formula & system & functional & Bader charge of Mg (ground state) [e] & Bader charge of Mg (with the core hole, counting its charge) [e] \\
\hline
bare MgO(100) & surface Mg atom (bonded to 5 O, and to N of the adsorbate; 0.1 Å above the adsorbate-free surface's top heavy atom; one of 2 alike) beside intact adsorbed SiMe2(NMe2)2, coverage 0.71 per nm² & r²SCAN on r²SCAN+rVV10 geometries & 1.68 & 2.26 \\